Relaxed structures from a DFT study of Al(C2H5)3 adsorbed on Al/Rh-terminated RhAl(110) precovered with 9.9 F per nm²

They can include metastable forms and reference structures, such as a clean host or a free molecule. Learned potentials proposed many of the starting structures, and made any amorphous part.

A slab (Al32F10Rh32), relaxed in rev-vdW-DF2 with the first 32 atoms held:
74
Lattice="10.3569 0 0 -3.4523 9.7646 0 0 0 22.5" pbc="T T F"
Rh 0.863 1.221 6
Al 3.452 1.221 6
Rh 6.042 1.221 6
Al 8.631 1.221 6
Al 0 3.662 6
Rh 2.589 3.662 6
Al 5.178 3.662 6
Rh 7.768 3.662 6
Rh -0.863 6.103 6
Al 1.726 6.103 6
Rh 4.315 6.103 6
Al 6.905 6.103 6
Al -1.726 8.544 6
Rh 0.863 8.544 6
Al 3.452 8.544 6
Rh 6.042 8.544 6
Al 0 0 8.114
Rh 2.589 0 8.114
Al 5.178 0 8.114
Rh 7.768 0 8.114
Rh -0.863 2.441 8.114
Al 1.726 2.441 8.114
Rh 4.315 2.441 8.114
Al 6.905 2.441 8.114
Al -1.726 4.882 8.114
Rh 0.863 4.882 8.114
Al 3.452 4.882 8.114
Rh 6.042 4.882 8.114
Rh -2.589 7.324 8.114
Al 0 7.324 8.114
Rh 2.589 7.324 8.114
Al 5.179 7.324 8.114
Rh 6.019 1.244 10.144
Rh 0.849 1.241 10.239
Al 3.451 1.219 10.203
Al 8.627 1.231 10.195
Al -0.019 3.689 10.246
Rh 2.598 3.65 10.249
Rh 7.756 3.678 10.157
Rh -0.856 6.105 10.204
Al 1.72 6.094 10.204
Rh 4.32 6.096 10.227
Al 6.914 6.095 10.197
Al -1.739 8.527 10.188
Rh 0.853 8.546 10.175
Al 3.431 8.563 10.205
Rh 6.006 8.562 10.222
Al 5.167 3.672 10.264
Rh 7.582 0.155 12.131
Rh 2.467 7.431 12.117
Rh 7.653 7.373 12.125
Rh -0.925 9.748 12.098
Rh 4.38 2.288 12.205
Rh 9.316 2.566 12.175
Rh 0.836 4.916 12.192
Rh 6.043 4.989 12.199
Al 6.839 2.55 12.368
Al 10.281 0.016 12.514
Al 3.579 4.965 12.548
Al 1.568 2.414 12.638
Al -0.079 7.255 12.608
Al 5.15 7.47 12.576
Al 1.673 9.68 13.09
F 0.387 1.31 13.755
Al -1.297 4.598 13.787
F 4.11 6.705 13.802
F 5.709 8.894 13.76
F 2.797 2.28 13.873
F 2.448 4.763 13.855
F -1.211 6.461 13.911
F 0.271 8.608 13.882
F 7.321 4.597 14.048
F 5.819 0.364 14.563
F -0.524 4.044 15.156

A slab (Al32F10Rh32), relaxed in rev-vdW-DF2 with the first 32 atoms held:
74
Lattice="10.3569 0 0 -3.4523 9.7646 0 0 0 22.5" pbc="T T F"
Rh 0.863 1.221 6
Al 3.452 1.221 6
Rh 6.042 1.221 6
Al 8.631 1.221 6
Al 0 3.662 6
Rh 2.589 3.662 6
Al 5.178 3.662 6
Rh 7.768 3.662 6
Rh -0.863 6.103 6
Al 1.726 6.103 6
Rh 4.315 6.103 6
Al 6.905 6.103 6
Al -1.726 8.544 6
Rh 0.863 8.544 6
Al 3.452 8.544 6
Rh 6.042 8.544 6
Al 0 0 8.114
Rh 2.589 0 8.114
Al 5.178 0 8.114
Rh 7.768 0 8.114
Rh -0.863 2.441 8.114
Al 1.726 2.441 8.114
Rh 4.315 2.441 8.114
Al 6.905 2.441 8.114
Al -1.726 4.882 8.114
Rh 0.863 4.882 8.114
Al 3.452 4.882 8.114
Rh 6.042 4.882 8.114
Rh -2.589 7.324 8.114
Al 0 7.324 8.114
Rh 2.589 7.324 8.114
Al 5.179 7.324 8.114
Rh 0.832 1.223 10.213
Al 3.456 1.238 10.232
Rh 6.017 1.206 10.199
Al 8.592 1.23 10.226
Rh 2.59 3.645 10.155
Al 5.182 3.64 10.219
Al -0.006 3.671 10.207
Rh 7.759 3.668 10.174
Rh -0.822 6.093 10.22
Al 1.749 6.09 10.205
Rh 4.344 6.089 10.19
Al 6.915 6.108 10.206
Al -1.723 8.539 10.167
Rh 0.874 8.542 10.221
Al 3.462 8.546 10.194
Rh 6.036 8.564 10.226
Rh 6.113 4.849 12.117
Rh 2.717 7.236 12.119
Rh -2.451 7.273 12.121
Rh -0.871 9.713 12.126
Rh 9.356 2.519 12.164
Rh 4.205 2.568 12.206
Rh 1.036 4.763 12.157
Rh 4.34 9.718 12.166
Al 1.699 2.378 12.446
Al 10.31 0.057 12.531
Al 1.605 9.752 12.533
Al 0.067 7.271 12.569
Al 5.274 7.335 12.553
Al -1.629 4.932 12.783
Al 3.544 5.006 13.063
F 6.248 0.489 13.726
F 6.413 8.457 13.743
F 0.816 1.232 13.754
F -0.315 5.957 13.841
F 1.104 8.255 13.756
F 5.873 2.987 13.942
F 4.931 6.156 13.924
Al 7.563 2.616 13.989
F 8.067 4.35 14.407
F 2.987 4.415 14.547
F 8.187 1.712 15.237

A slab (Al32F10Rh32), relaxed in rev-vdW-DF2 with the first 32 atoms held:
74
Lattice="10.3569 0 0 -3.4523 9.7646 0 0 0 22.5" pbc="T T F"
Rh 0.863 1.221 6
Al 3.452 1.221 6
Rh 6.042 1.221 6
Al 8.631 1.221 6
Al 0 3.662 6
Rh 2.589 3.662 6
Al 5.178 3.662 6
Rh 7.768 3.662 6
Rh -0.863 6.103 6
Al 1.726 6.103 6
Rh 4.315 6.103 6
Al 6.905 6.103 6
Al -1.726 8.544 6
Rh 0.863 8.544 6
Al 3.452 8.544 6
Rh 6.042 8.544 6
Al 0 0 8.114
Rh 2.589 0 8.114
Al 5.178 0 8.114
Rh 7.768 0 8.114
Rh -0.863 2.441 8.114
Al 1.726 2.441 8.114
Rh 4.315 2.441 8.114
Al 6.905 2.441 8.114
Al -1.726 4.882 8.114
Rh 0.863 4.882 8.114
Al 3.452 4.882 8.114
Rh 6.042 4.882 8.114
Rh -2.589 7.324 8.114
Al 0 7.324 8.114
Rh 2.589 7.324 8.114
Al 5.179 7.324 8.114
Rh 0.828 1.242 10.217
Al 3.446 1.233 10.179
Rh 6.007 1.247 10.227
Al 8.622 1.226 10.175
Rh 7.752 3.641 10.182
Rh 2.568 3.686 10.182
Al 5.17 3.681 10.247
Rh -0.847 6.096 10.194
Al 1.721 6.109 10.199
Rh 4.325 6.091 10.234
Al 6.93 6.082 10.186
Al -1.732 8.532 10.206
Al 3.451 8.543 10.177
Rh 6.049 8.539 10.207
Rh 0.855 8.56 10.194
Al -0.033 3.69 10.255
Rh 2.561 0.033 12.114
Rh 7.697 0.052 12.087
Rh 7.761 7.309 12.128
Rh 2.515 7.396 12.114
Rh 9.42 2.426 12.168
Rh 4.103 2.53 12.168
Rh 0.8 4.938 12.206
Rh 6.066 4.951 12.179
Al 1.599 2.461 12.463
Al 5.196 7.441 12.544
Al 5.169 0.019 12.61
Al 6.681 2.434 12.564
Al -3.443 9.748 12.565
Al 3.523 4.965 12.702
Al 0.012 7.377 12.736
F 0.738 1.267 13.781
F 5.6 1.395 13.818
F 7.884 2.835 13.779
F 4.277 6.493 13.811
F 5.913 8.769 13.821
F 7.673 5.38 13.866
F 0.64 8.946 13.862
F 2.39 4.665 14.005
Al -0.996 4.968 13.993
F -0.526 6.715 14.374
F -0.535 4.094 15.325

A slab (Al33C6F10H15Rh32), relaxed in rev-vdW-DF2 with the first 32 atoms held:
96
Lattice="10.3569 0 0 -3.4523 9.7646 0 0 0 30" pbc="T T F"
Rh 0.863 1.221 6
Al 3.452 1.221 6
Rh 6.042 1.221 6
Al 8.631 1.221 6
Al 0 3.662 6
Rh 2.589 3.662 6
Al 5.178 3.662 6
Rh 7.768 3.662 6
Rh -0.863 6.103 6
Al 1.726 6.103 6
Rh 4.315 6.103 6
Al 6.905 6.103 6
Al -1.726 8.544 6
Rh 0.863 8.544 6
Al 3.452 8.544 6
Rh 6.042 8.544 6
Al 0 0 8.114
Rh 2.589 0 8.114
Al 5.178 0 8.114
Rh 7.768 0 8.114
Rh -0.863 2.441 8.114
Al 1.726 2.441 8.114
Rh 4.315 2.441 8.114
Al 6.905 2.441 8.114
Al -1.726 4.882 8.114
Rh 0.863 4.882 8.114
Al 3.452 4.882 8.114
Rh 6.042 4.882 8.114
Rh -2.589 7.324 8.114
Al 0 7.324 8.114
Rh 2.589 7.324 8.114
Al 5.179 7.324 8.114
Rh 6.039 8.536 10.146
Rh 0.883 1.222 10.163
Al 3.45 1.232 10.23
Rh 6.04 1.202 10.192
Al 8.596 1.239 10.216
Al 5.206 3.643 10.186
Al -0.003 3.663 10.235
Rh 2.561 3.684 10.187
Rh 7.798 3.678 10.216
Rh -0.857 6.101 10.229
Rh 4.282 6.125 10.197
Al 6.886 6.082 10.228
Al -1.713 8.528 10.215
Rh 0.87 8.535 10.211
Al 1.715 6.112 10.266
Al 3.464 8.555 10.25
Rh 4.231 2.55 12.112
Rh 5.888 4.887 12.127
Rh 7.677 7.349 12.143
Rh 2.574 0.002 12.169
Rh -0.725 2.307 12.158
Rh 4.48 9.719 12.196
Rh 0.806 4.866 12.271
Rh 2.574 7.403 12.28
Al -3.378 9.703 12.323
Al 5.256 0.111 12.429
Al 3.336 4.943 12.524
Al 0.017 7.285 12.509
Al 1.75 2.425 12.641
Al 8.503 4.677 12.613
Al 5.163 7.322 12.613
F 8.259 3.28 13.879
F 5.817 3.384 13.902
F -2 5.901 13.857
F -0.291 8.118 13.997
F 5.474 0.925 14.05
F 7.931 0.835 14.247
H 0.811 4.777 14.234
H 2.948 7.338 14.224
F 1.91 2.147 14.315
F 3.53 4.763 14.309
F 5.364 7.095 14.29
Al 6.857 2.16 14.59
H -0.189 3.691 15.219
C 0.382 4.62 15.34
H 1.429 7.371 15.261
C 2.526 7.356 15.308
H -0.299 5.469 15.473
Al 3.174 5.541 15.922
H 6.437 5.426 15.996
H 4.144 8.658 15.979
H 2.54 9.454 15.978
C 3.069 8.505 16.137
F 6.802 2.347 16.235
C 1.453 4.533 16.366
H 1.797 3.504 16.547
C 6.022 5.74 16.965
H 6.016 6.84 16.965
H 4.682 4.052 17.242
C 4.625 5.156 17.203
H 2.928 8.268 17.208
H 1.151 5.021 17.306
H 6.727 5.408 17.745
H 4.243 5.464 18.195

A slab (Al33C6F10H15Rh32), relaxed in rev-vdW-DF2 with the first 32 atoms held:
96
Lattice="10.3569 0 0 -3.4523 9.7646 0 0 0 30" pbc="T T F"
Rh 0.863 1.221 6
Al 3.452 1.221 6
Rh 6.042 1.221 6
Al 8.631 1.221 6
Al 0 3.662 6
Rh 2.589 3.662 6
Al 5.178 3.662 6
Rh 7.768 3.662 6
Rh -0.863 6.103 6
Al 1.726 6.103 6
Rh 4.315 6.103 6
Al 6.905 6.103 6
Al -1.726 8.544 6
Rh 0.863 8.544 6
Al 3.452 8.544 6
Rh 6.042 8.544 6
Al 0 0 8.114
Rh 2.589 0 8.114
Al 5.178 0 8.114
Rh 7.768 0 8.114
Rh -0.863 2.441 8.114
Al 1.726 2.441 8.114
Rh 4.315 2.441 8.114
Al 6.905 2.441 8.114
Al -1.726 4.882 8.114
Rh 0.863 4.882 8.114
Al 3.452 4.882 8.114
Rh 6.042 4.882 8.114
Rh -2.589 7.324 8.114
Al 0 7.324 8.114
Rh 2.589 7.324 8.114
Al 5.179 7.324 8.114
Al 3.469 1.19 10.187
Rh 6.053 1.222 10.183
Rh 0.826 1.258 10.219
Rh 2.543 3.683 10.189
Al 5.154 3.651 10.19
Rh 7.788 3.651 10.188
Rh -0.822 6.077 10.215
Rh 4.301 6.117 10.198
Al 6.928 6.103 10.212
Rh 0.856 8.51 10.187
Al -1.704 8.56 10.214
Al 3.43 8.564 10.196
Rh 6.046 8.551 10.209
Al 8.62 1.233 10.267
Al -0.009 3.674 10.318
Al 1.703 6.096 10.266
Rh 2.584 0.066 12.127
Rh 4.197 2.459 12.088
Rh 6.075 4.799 12.113
Rh -2.535 7.348 12.139
Rh 2.686 7.297 12.142
Rh 4.209 9.741 12.195
Al 10.334 0.06 12.379
Al 6.848 2.389 12.433
Rh 9.429 2.478 12.371
Al 3.402 4.868 12.403
Al 8.577 4.927 12.382
Al 5.319 7.263 12.393
Al 1.636 2.51 12.534
Rh 0.829 4.938 12.451
Al 0.086 7.407 12.754
F 1.492 8.341 13.679
F 4.439 4.988 13.826
F 4.176 0.879 13.863
F 4.757 7.798 13.924
Al 5.791 0.278 14.05
F -3.245 9.251 13.964
F 1.898 2.012 14.14
H 8.932 1.387 14.189
F 6.331 2.116 14.155
F 8.266 4.995 14.171
F -0.897 7.431 14.163
H 2.562 4.255 14.483
C 1.593 4.748 14.64
C 9.217 2.215 14.886
Al -0.601 4.185 14.885
H 2.661 6.602 15.022
H 8.221 2.516 15.26
H 1.242 3.916 15.308
C 1.852 6.008 15.468
F 2.936 9.59 15.533
H 0.979 6.66 15.585
H 0.616 1.126 15.652
C -0.32 1.556 16.012
H 9.435 0.741 16.449
H 2.19 5.719 16.477
H -0.892 5.975 16.639
H 7.287 4.664 16.669
C -0.883 4.874 16.717
H -0.089 2.27 16.818
C 8.14 4.403 17.317
H -0.048 4.624 17.393
H 8.112 3.314 17.474
H 7.95 4.87 18.296

A slab (Al33C6F10H15Rh32), relaxed in rev-vdW-DF2 with the first 32 atoms held:
96
Lattice="10.3569 0 0 -3.4523 9.7646 0 0 0 30" pbc="T T F"
Rh 0.863 1.221 6
Al 3.452 1.221 6
Rh 6.042 1.221 6
Al 8.631 1.221 6
Al 0 3.662 6
Rh 2.589 3.662 6
Al 5.178 3.662 6
Rh 7.768 3.662 6
Rh -0.863 6.103 6
Al 1.726 6.103 6
Rh 4.315 6.103 6
Al 6.905 6.103 6
Al -1.726 8.544 6
Rh 0.863 8.544 6
Al 3.452 8.544 6
Rh 6.042 8.544 6
Al 0 0 8.114
Rh 2.589 0 8.114
Al 5.178 0 8.114
Rh 7.768 0 8.114
Rh -0.863 2.441 8.114
Al 1.726 2.441 8.114
Rh 4.315 2.441 8.114
Al 6.905 2.441 8.114
Al -1.726 4.882 8.114
Rh 0.863 4.882 8.114
Al 3.452 4.882 8.114
Rh 6.042 4.882 8.114
Rh -2.589 7.324 8.114
Al 0 7.324 8.114
Rh 2.589 7.324 8.114
Al 5.179 7.324 8.114
Rh 0.875 1.204 10.177
Al 3.442 1.228 10.212
Rh 6.04 1.214 10.179
Al 8.605 1.226 10.211
Al -0.001 3.659 10.224
Rh 2.575 3.686 10.177
Al 5.211 3.655 10.187
Rh 7.793 3.681 10.217
Rh -0.851 6.101 10.23
Rh 4.283 6.122 10.193
Al 6.884 6.076 10.233
Al -1.731 8.537 10.235
Rh 0.868 8.537 10.198
Rh 6.044 8.539 10.161
Al 3.467 8.553 10.239
Al 1.726 6.11 10.267
Rh -0.732 2.289 12.139
Rh 4.22 2.573 12.088
Rh 7.675 7.325 12.137
Rh 0.852 4.85 12.24
Rh 5.853 4.883 12.158
Rh 4.478 9.711 12.185
Rh -0.826 9.755 12.16
Rh 2.582 7.408 12.282
Al 5.269 0.143 12.375
Al 1.72 2.425 12.451
Al 0.007 7.263 12.476
Al 5.176 7.303 12.517
Al 8.51 4.647 12.602
Al 3.359 4.982 12.777
Al -3.378 9.679 12.762
F 5.41 1.2 13.899
F 8.328 3.237 13.902
F -1.867 5.847 13.868
F 2.105 1.808 14.021
F -0.291 8.093 13.96
F 5.935 3.662 14.085
H 2.831 8.085 14.106
F 7.785 0.812 14.239
H 1.006 4.658 14.336
F 5.254 7.007 14.338
F -3.294 9.47 14.432
H 3.461 3.578 14.458
Al 6.871 2.257 14.597
C 3.148 4.533 14.935
H 1.575 7.021 14.914
C 2.466 7.629 15.116
C 1.645 4.456 15.252
Al 3.992 6.437 15.517
H 1.345 3.463 15.612
H 1.211 9.342 15.715
H 3.725 4.353 15.872
H 1.319 5.218 15.973
C 2.087 8.771 16.055
H 2.919 9.465 16.233
F 6.773 2.334 16.252
H 6.371 7.921 16.811
H 1.812 8.332 17.03
H 5.685 5.467 17.132
C 4.95 6.289 17.217
C 5.665 7.601 17.593
H 4.952 8.428 17.74
H 4.258 5.984 18.023
H 6.237 7.499 18.529

A slab (Al33C6F10H15Rh32), relaxed in rev-vdW-DF2 with the first 32 atoms held:
96
Lattice="10.3569 0 0 -3.4523 9.7646 0 0 0 30" pbc="T T F"
Rh 0.863 1.221 6
Al 3.452 1.221 6
Rh 6.042 1.221 6
Al 8.631 1.221 6
Al 0 3.662 6
Rh 2.589 3.662 6
Al 5.178 3.662 6
Rh 7.768 3.662 6
Rh -0.863 6.103 6
Al 1.726 6.103 6
Rh 4.315 6.103 6
Al 6.905 6.103 6
Al -1.726 8.544 6
Rh 0.863 8.544 6
Al 3.452 8.544 6
Rh 6.042 8.544 6
Al 0 0 8.114
Rh 2.589 0 8.114
Al 5.178 0 8.114
Rh 7.768 0 8.114
Rh -0.863 2.441 8.114
Al 1.726 2.441 8.114
Rh 4.315 2.441 8.114
Al 6.905 2.441 8.114
Al -1.726 4.882 8.114
Rh 0.863 4.882 8.114
Al 3.452 4.882 8.114
Rh 6.042 4.882 8.114
Rh -2.589 7.324 8.114
Al 0 7.324 8.114
Rh 2.589 7.324 8.114
Al 5.179 7.324 8.114
Al 3.47 1.191 10.187
Rh 6.054 1.222 10.184
Rh 0.826 1.258 10.219
Rh 2.543 3.683 10.189
Al 5.155 3.651 10.19
Rh 7.788 3.651 10.188
Rh -0.822 6.077 10.214
Rh 4.301 6.116 10.198
Al 6.928 6.103 10.212
Rh 0.856 8.511 10.186
Al -1.704 8.56 10.215
Al 3.431 8.564 10.195
Rh 6.045 8.551 10.209
Al 8.619 1.233 10.268
Al -0.009 3.675 10.318
Al 1.703 6.096 10.265
Rh 2.586 0.066 12.128
Rh 4.197 2.46 12.089
Rh 6.076 4.799 12.113
Rh -2.534 7.348 12.14
Rh 2.685 7.296 12.141
Rh 4.208 9.74 12.196
Al 10.333 0.061 12.378
Al 6.849 2.389 12.434
Rh 9.429 2.479 12.372
Al 3.403 4.869 12.404
Al 8.578 4.927 12.383
Al 5.316 7.263 12.393
Al 1.637 2.511 12.532
Rh 0.829 4.94 12.451
Al 0.085 7.408 12.759
F 1.493 8.341 13.678
F 4.442 4.999 13.825
F 4.176 0.879 13.862
F 4.769 7.816 13.923
F -3.231 9.252 13.96
Al 5.792 0.278 14.052
F 1.897 2.012 14.138
H 8.936 1.388 14.191
F 6.333 2.116 14.156
F 8.266 4.994 14.173
F -0.891 7.428 14.171
H 2.566 4.253 14.481
C 1.6 4.751 14.638
C 9.219 2.215 14.889
Al -0.599 4.187 14.887
H 2.673 6.603 15.015
H 8.224 2.516 15.263
H 1.245 3.922 15.308
C 1.863 6.011 15.463
F 2.932 9.59 15.537
H 0.992 6.665 15.581
H 0.619 1.129 15.657
C -0.319 1.556 16.016
H 9.437 0.74 16.45
H 2.203 5.722 16.471
H -0.881 5.981 16.633
H 7.295 4.677 16.68
C -0.874 4.881 16.717
H -0.09 2.269 16.823
C 8.15 4.417 17.325
H -0.037 4.633 17.392
H 8.12 3.328 17.489
H 7.966 4.89 18.303

A slab (Al33C6F10H15Rh32), relaxed in rev-vdW-DF2 with the first 32 atoms held:
96
Lattice="10.3569 0 0 -3.4523 9.7646 0 0 0 30" pbc="T T F"
Rh 0.863 1.221 6
Al 3.452 1.221 6
Rh 6.042 1.221 6
Al 8.631 1.221 6
Al 0 3.662 6
Rh 2.589 3.662 6
Al 5.178 3.662 6
Rh 7.768 3.662 6
Rh -0.863 6.103 6
Al 1.726 6.103 6
Rh 4.315 6.103 6
Al 6.905 6.103 6
Al -1.726 8.544 6
Rh 0.863 8.544 6
Al 3.452 8.544 6
Rh 6.042 8.544 6
Al 0 0 8.114
Rh 2.589 0 8.114
Al 5.178 0 8.114
Rh 7.768 0 8.114
Rh -0.863 2.441 8.114
Al 1.726 2.441 8.114
Rh 4.315 2.441 8.114
Al 6.905 2.441 8.114
Al -1.726 4.882 8.114
Rh 0.863 4.882 8.114
Al 3.452 4.882 8.114
Rh 6.042 4.882 8.114
Rh -2.589 7.324 8.114
Al 0 7.324 8.114
Rh 2.589 7.324 8.114
Al 5.179 7.324 8.114
Rh 2.561 3.67 10.147
Rh 0.833 1.211 10.201
Al 3.447 1.232 10.2
Rh 6 1.24 10.205
Al 8.597 1.245 10.191
Al -0.008 3.667 10.225
Al 5.171 3.654 10.223
Rh 7.761 3.69 10.175
Rh -0.848 6.106 10.222
Al 1.741 6.106 10.22
Rh 4.337 6.103 10.198
Al -1.73 8.529 10.207
Rh 0.854 8.54 10.217
Rh 6.044 8.547 10.242
Al 3.454 8.553 10.168
Al 6.906 6.11 10.26
Rh 2.5 0.066 12.126
Rh 7.634 0.119 12.118
Rh 9.298 2.497 12.147
Rh 2.597 7.416 12.107
Rh 4.08 2.564 12.155
Rh 0.976 4.832 12.178
Rh 5.929 4.878 12.176
Rh -2.487 7.329 12.251
Al 10.325 0.017 12.544
Al 1.578 2.432 12.453
Al 8.591 4.868 12.519
Al 5.301 7.353 12.536
Al 5.142 0.112 12.574
Al 0.069 7.381 12.615
Al 3.467 5.011 12.969
Al 7.129 2.045 13.749
F 0.547 8.887 13.748
F 5.696 8.92 13.714
F 0.504 1.38 13.761
F 4.185 6.754 13.85
F 5.482 1.203 14.04
F 6.361 3.596 13.96
F 0.355 6.301 13.964
H -2.034 7.223 14.162
F 8.673 4.685 14.328
F 3.244 4.371 14.523
F 8.007 1.697 15.134
H 6.754 7.111 15.123
C -2.517 7.278 15.215
H 0.723 3.801 15.364
H -2.782 9.453 15.555
H 5.387 4.902 15.862
C -2.209 8.589 15.923
H -1.138 8.837 15.871
Al -1.778 5.549 15.963
C 0.584 3.913 16.451
H 0.684 6.096 16.451
H -0.072 3.093 16.787
H 7.338 3.538 16.816
C 0.019 5.29 16.804
H 1.577 3.752 16.905
C 5.739 5.04 16.894
H -2.468 8.489 16.991
C 7.179 4.598 17.085
H 5.587 6.097 17.167
H 5.054 4.449 17.531
H -0.105 5.402 17.894
H 7.524 4.738 18.123

A slab (Al33C6F10H15Rh32), relaxed in rev-vdW-DF2 with the first 32 atoms held:
96
Lattice="10.3569 0 0 -3.4523 9.7646 0 0 0 30" pbc="T T F"
Rh 0.863 1.221 6
Al 3.452 1.221 6
Rh 6.042 1.221 6
Al 8.631 1.221 6
Al 0 3.662 6
Rh 2.589 3.662 6
Al 5.178 3.662 6
Rh 7.768 3.662 6
Rh -0.863 6.103 6
Al 1.726 6.103 6
Rh 4.315 6.103 6
Al 6.905 6.103 6
Al -1.726 8.544 6
Rh 0.863 8.544 6
Al 3.452 8.544 6
Rh 6.042 8.544 6
Al 0 0 8.114
Rh 2.589 0 8.114
Al 5.178 0 8.114
Rh 7.768 0 8.114
Rh -0.863 2.441 8.114
Al 1.726 2.441 8.114
Rh 4.315 2.441 8.114
Al 6.905 2.441 8.114
Al -1.726 4.882 8.114
Rh 0.863 4.882 8.114
Al 3.452 4.882 8.114
Rh 6.042 4.882 8.114
Rh -2.589 7.324 8.114
Al 0 7.324 8.114
Rh 2.589 7.324 8.114
Al 5.178 7.324 8.114
Rh 2.56 3.671 10.147
Rh 0.833 1.211 10.201
Al 3.447 1.232 10.2
Rh 6 1.24 10.205
Al 8.597 1.245 10.192
Al -0.008 3.667 10.225
Al 5.171 3.654 10.223
Rh 7.761 3.69 10.174
Rh -0.848 6.106 10.222
Al 1.741 6.106 10.22
Rh 4.337 6.103 10.197
Al -1.73 8.53 10.206
Rh 0.854 8.54 10.217
Rh 6.044 8.547 10.243
Al 3.454 8.553 10.168
Al 6.906 6.11 10.259
Rh 2.5 0.066 12.126
Rh 7.635 0.118 12.118
Rh 9.298 2.498 12.147
Rh 2.597 7.416 12.107
Rh 4.079 2.565 12.155
Rh 0.974 4.832 12.178
Rh 5.929 4.878 12.176
Rh -2.486 7.329 12.248
Al 10.325 0.019 12.544
Al 1.579 2.433 12.452
Al 8.59 4.868 12.521
Al 5.301 7.353 12.535
Al 5.143 0.113 12.573
Al 0.07 7.381 12.616
Al 3.466 5.011 12.97
Al 7.131 2.046 13.748
F 0.548 8.889 13.747
F 5.701 8.918 13.714
F 0.505 1.381 13.761
F 4.187 6.754 13.85
F 5.481 1.206 14.037
F 6.364 3.598 13.96
F 0.355 6.304 13.967
H -2.055 7.243 14.164
F 8.674 4.691 14.33
F 3.234 4.376 14.524
F 8.007 1.696 15.134
H 6.758 7.152 15.156
C -2.508 7.293 15.231
H 0.716 3.783 15.4
H -2.716 9.475 15.559
H 5.394 4.912 15.86
C -2.164 8.599 15.932
H -1.087 8.82 15.879
Al -1.779 5.556 15.963
C 0.574 3.912 16.485
H 0.682 6.094 16.452
H -0.086 3.1 16.831
H 7.345 3.532 16.796
C 0.014 5.296 16.816
H 1.565 3.754 16.945
C 5.745 5.032 16.895
H -2.426 8.512 17.001
C 7.185 4.587 17.08
H 5.591 6.083 17.188
H 5.059 4.428 17.52
H -0.115 5.425 17.904
H 7.532 4.716 18.119

A slab (Al33C6F10H15Rh32), relaxed in rev-vdW-DF2 with the first 32 atoms held:
96
Lattice="10.3569 0 0 -3.4523 9.7646 0 0 0 30" pbc="T T F"
Rh 0.863 1.221 6
Al 3.452 1.221 6
Rh 6.042 1.221 6
Al 8.631 1.221 6
Al 0 3.662 6
Rh 2.589 3.662 6
Al 5.178 3.662 6
Rh 7.768 3.662 6
Rh -0.863 6.103 6
Al 1.726 6.103 6
Rh 4.315 6.103 6
Al 6.905 6.103 6
Al -1.726 8.544 6
Rh 0.863 8.544 6
Al 3.452 8.544 6
Rh 6.042 8.544 6
Al 0 0 8.114
Rh 2.589 0 8.114
Al 5.178 0 8.114
Rh 7.768 0 8.114
Rh -0.863 2.441 8.114
Al 1.726 2.441 8.114
Rh 4.315 2.441 8.114
Al 6.905 2.441 8.114
Al -1.726 4.882 8.114
Rh 0.863 4.882 8.114
Al 3.452 4.882 8.114
Rh 6.042 4.882 8.114
Rh -2.589 7.324 8.114
Al 0 7.324 8.114
Rh 2.589 7.324 8.114
Al 5.179 7.324 8.114
Rh 0.884 1.219 10.157
Al 3.449 1.225 10.218
Rh 6.037 1.205 10.191
Al 8.594 1.235 10.214
Al 5.206 3.649 10.195
Al 0.005 3.666 10.231
Rh 2.568 3.686 10.192
Rh 7.798 3.676 10.216
Rh -0.86 6.103 10.238
Rh 4.275 6.132 10.185
Al 6.877 6.08 10.231
Al -1.711 8.527 10.216
Rh 0.884 8.525 10.2
Rh 6.033 8.538 10.155
Al 1.714 6.108 10.281
Al 3.467 8.558 10.27
Rh -0.708 2.297 12.146
Rh 4.199 2.539 12.106
Rh 5.861 4.895 12.138
Rh 7.681 7.347 12.14
Rh 2.593 0.006 12.165
Rh 4.481 9.74 12.215
Rh 0.814 4.854 12.267
Al -3.367 9.701 12.319
Al 5.275 0.098 12.414
Rh 2.568 7.404 12.355
Al 0.03 7.306 12.51
Al 8.517 4.669 12.571
Al 3.351 4.95 12.553
Al 5.131 7.325 12.603
Al 1.747 2.412 12.685
F -2.054 5.849 13.834
F 5.436 1.215 13.903
F 8.344 3.247 13.853
F 5.965 3.667 14.035
F -0.372 8.02 14.033
F 7.841 0.853 14.253
H 0.65 4.686 14.335
F 5.567 7.253 14.256
F 1.833 2.21 14.375
F 3.512 4.657 14.376
Al 6.88 2.28 14.579
C 2.595 7.326 14.602
H 1.829 6.54 14.697
H 3.638 7 14.785
H 1.325 8.967 15.31
C 0.263 4.853 15.411
H -0.178 5.858 15.422
H -0.547 4.119 15.508
C 2.282 8.485 15.54
H 3.087 9.229 15.535
Al 3.151 5.352 15.988
H 6.443 5.485 16.051
F 6.807 2.365 16.235
C 1.363 4.677 16.44
H 1.532 3.603 16.637
H 2.199 8.12 16.582
H 5.999 7.049 16.733
C 6.017 5.97 16.939
C 4.619 5.432 17.269
H 1.038 5.129 17.394
H 4.697 4.366 17.567
H 6.708 5.797 17.778
H 4.212 5.94 18.163
